Ti2Mn3Al in No. 63 by r2SCAN => ΔH_f -0.21 eV per atom
Co8Ni3 in No. 12 by PBEsol+DMFT at 600 K with a fixed double counting => magnetic-ion share of the DMFT DOS at the gap edge where that share is smaller (0 if gapless or if a wide band sets the gap) 0.00 %, mean persistent Co moment (DMFT) 0.87 μ_B
Nb5O7 in No. 25 by r2SCAN => elongation at peak tensile stress 10 %, ideal tensile strength along the c axis 24.5 GPa
CeScCdH7 in No. 12 by r2SCAN+rVV10 => ΔH_f -0.43 eV per atom
LiFe2O2(BO3) in No. 55, (101) surface by r2SCAN+U => surface formation energy 1.00 J m-2
VCoAl2 in P4/mmm by r2SCAN => average volume per atom 12.7 Å^3/atom
AlSbO4 in No. 65 by r2SCAN => K_0 226 GPa
BaZnSbTe4 in No. 7 by r2SCAN => volumetric mass density 5.77 g/cc, formation energy ΔE_cp relative to the most competing phases 64 meV/atom, energy of cohesion 2.93 eV per atom, DOS at the Fermi level 0.13 per eV per atom
(010)-oriented In12P10S3 surface in No. 9 by r2SCAN+rVV10 => surface formation energy 0.47 J m-2
O3-type NaCrS2 in No. 166 by r2SCAN => K_0 66 GPa
TiO2 in No. 62 by HSE06 => calculated energy gap 4.77 eV [measured: TiO2 (phase not stated): band gap 3.2 eV (bulk)]
LaYTiO5 in No. 14 by r2SCAN => average volume per atom 13.0 Å^3/atom
BeInAl2SiN5 in P21, (10-1) surface by r2SCAN => E_vac − E_VBM 5.29 eV
Lu2BeO4 in No. 12 by a learned potential, at 300 K with vibrations, on a structure that the potential relaxed and DFT didn't => volume at room temperature from a machine-learned potential including vibrational effects 9.91 Å^3/atom
Mn4Ir2AlB2 in Cmmm by r2SCAN => calculated energy gap 0.00 eV
SrCu2S2 in I41/amd by a photovoltaic cell's simulation (drift-diffusion, with HSE06's gap and AMSET on r2SCAN's bands) => monochromatic cell efficiency η at 405 nm 39.2 %, fill factor under 405 nm laser illumination 74 %, short-circuit current per unit incident power under 405 nm laser illumination 213 mA/W, open-circuit voltage under 405 nm laser illumination 2.47 V